Simulation summary

According to r²SCAN+U, KNaNpO3 (space group P21/m) has a computed least direct gap of 1.80 eV and a computed band gap with spin-orbit coupling of 1.74 eV.
According to HSE, monoclinic C8H16MnN6O8 (space group P21/c) has a computed least direct gap of 4.78 eV.
According to HSE, C12H18Mn3N4O18 (space group P-1) has a computed least direct gap of 2.66 eV.
At the HSE level, rhombohedral NaVS2 (space group R3m) shows a computed least direct gap of 1.68 eV.
According to HSE, rhombohedral RbNdS2 (space group R-3m) (remark: 4f levels left out) has a computed least direct gap of 3.62 eV.
At the HSE level, orthorhombic Ca3In2P4 (space group Pnnm) shows a computed least direct gap of 1.48 eV and a computed band gap with spin-orbit coupling of 1.48 eV.
At the HSE level, monoclinic C5H5NCl2 (space group P21/m) shows a computed least direct gap of 3.99 eV and a computed band gap with spin-orbit coupling of 3.98 eV.
According to HSE, cubic Rb3HTe (space group Pm-3m) has a computed least direct gap of 3.56 eV, a computed band gap with spin-orbit coupling of 3.32 eV and a computed least direct gap with spin-orbit coupling of 3.32 eV.
At the HSE level, EuSO4 (space group Pnma) shows a computed least direct gap of 4.19 eV.
At the HSE level, tetragonal beryllium diphosphide (space group P41212) shows a computed least direct gap of 2.18 eV and a computed band gap with spin-orbit coupling of 2.10 eV.
At the r²SCAN+U level, Ca2CrTa2O8 (space group P-1) shows a computed least direct gap of 2.24 eV and a computed band gap with spin-orbit coupling of 2.23 eV.
At the HSE level, CeY3(BO3)4 (space group R32) shows a computed least direct gap of 4.78 eV.
At the HSE level, orthorhombic K2ThF6 (space group Immm) shows a computed least direct gap of 9.05 eV, a computed band gap with spin-orbit coupling of 8.84 eV and a computed least direct gap with spin-orbit coupling of 8.90 eV.
According to HSE, LiMnNpS4 (space group C2/c) has a computed least direct gap of 0.97 eV.
At the HSE level, monoclinic Tl2Ni2NpS4 (space group C2/m) shows a computed least direct gap of 1.76 eV.
At the HSE level, triclinic lithium uranyl phosphate (space group P-1) shows a computed least direct gap of 4.27 eV, a computed band gap with spin-orbit coupling of 4.02 eV and a computed least direct gap with spin-orbit coupling of 4.04 eV.